Calculated properties

r2SCAN gives a complex of an Au substitutional and O in an interstitial position in Si (total magnetic moment 1 μB for q = 0 and 0 μB for q = -1) (remark: such barriers missed their lab check, and real ones can be far lower) a ΔE$_b$ for electron capture, q = 0 (classical, from potential energy curves along the configuration coordinate) of 0.04 eV, an activation barrier for capture of an electron at charge 0, Marcus model of 0.04 eV and a Marcus barrier for hole capture in charge state -1 of 0.45 eV.